Computed values

r2SCAN-D4//ωB97X-D3(BJ) run on the gas-phase dissociative ionization e⁻ + AlMe(nBu) → Al(nBu) + CH3⁺ + 2 e⁻ (remark: not checked against measurements) finished: 0 K thermochemical threshold energy = 12.22 eV
scalar-relativistic Hartree-Fock run on pair of neutral P and Kr atoms in vacuum, head-on approach along the lowest potential curve found, at the stated c.m. energy (remark: not checked against measurements) finished: apsis of the collision at 1000 eV = 0.518 Å, apsis of the collision at 3000 eV = 0.3398 Å